formula, space group, system, theory, remark, result
LaGdGe2Sn2, I-4m2, "superlattice, 1/1 stacking", PBE, -, total magnetic moment per atom 1.17 μB per atom
GaAlAsP, Pc, 2 + 2 superlattice, GFN1-xTB (tight binding), -, cell volume per atom 22.2 Å³ per atom
LaYRh2As2 (lanthanum yttrium rhodium arsenide), Imm2, "superlattice, 1/1 stacking", LDA, -, N(E) within ~0.4 eV of EF 0.568 states/eV per atom
Fe2MnCoB4 (iron manganese cobalt boride), Pm, "superlattice, 1/1 stacking", PET-OMat-S (machine-learned potential), -, enthalpy of formation -0.39 eV per atom
PtSe2, -, sheet, LDA, -, ionization energy 5.88 eV
NbS2 (niobium sulfide), -, nanosheet, r²SCAN, doubtful: it includes the strain energy of another functional's geometry, enthalpy of formation -1.21 eV per atom
MnBi2Te4, -, "sheet, two layers, parallel, Te over Bi", PBE+rVV10L+U, -, total magnetic moment per atom 0.71 μB per atom
PtPdTe2Se2, P2/m, 1 + 1 superlattice, PBE, doubtful: it includes the strain energy of another functional's geometry, enthalpy of formation -0.33 eV per atom
Tl2O (thallium oxide), -, "nanosheet, bilayer, parallel stacking, Tl over O", SCAN, -, ionization energy 5.00 eV
Co2NiPdSi3Ge, Pm, "superlattice, 1/1 stacking", MACE-MPA-0 (machine-learned potential), -, Debye characteristic temperature from elastic data 451.7 K
YScIn intermetallic, P3m1, "superlattice, 2/2 stacking", PBE, -, crystallographic density Dx 5.337 g/cm3; average distance from each atom to its closest neighbor 3.072 Å; cell parameter a 5.223 Å; cell length c 6.550 Å; average distance from Sc to its 11 nearest neighbors 3.324 Å; average distance from Y to its 11 nearest neighbors 3.355 Å
WSiC2, P6_3mc, -, MACE-MPA-0 (machine-learned potential), -, modulus of rigidity (Hill average) 99.12 GPa; Hill-averaged Young's modulus 253.5 GPa; elastic modulus C11 331.2 GPa; elastic modulus C12 92.54 GPa; elastic modulus C13 128.6 GPa; elastic modulus C33 362.8 GPa